First-principles data

SiH<sub>2</sub>Cl on Cu(111) by rev-vdW-DF2 → net Bader charge on the adsorbate -0.08 e, work function change on adsorption (one adsorbate per 0.9 nm²) 0.01 eV, highest harmonic wavenumber of the adsorbate 2126 cm-1
SiI2N(CH3)2 adsorbed on Si-terminated hexagonal MoSi2(10-11) by rev-vdW-DF2 → net Bader charge on the adsorbate -0.47 e, work function change on adsorption (one adsorbate per 1.07 nm²) -0.50 eV, highest harmonic wavenumber of the adsorbate 3048 cm-1